1. monoclinic HfO₂, B on the Hf site, defect charge -1, off-center B resembling an interstitial next to a vacancy, scattering by free carriers excluded, 1e20 defects per cm³, mean over crystal directions: PBEsol (partly with r2SCAN force constants) + T-matrix and Boltzmann transport (remark: the same calculation in r2SCAN missed its lab check on dopants that give free carriers; the defect's scattering is probably a little low; the host's anharmonic force constants fit less well than usual) lattice thermal conductivity (T = 300 K, boundary mean free path Λb = 20 nm) 4.38 W/mK, lattice thermal conductivity (T = 300 K, boundary mean free path Λb = 100 nm) 6.37 W/mK, lattice thermal conductivity (T = 300 K, boundary mean free path Λb = 1000 nm) 8.66 W/mK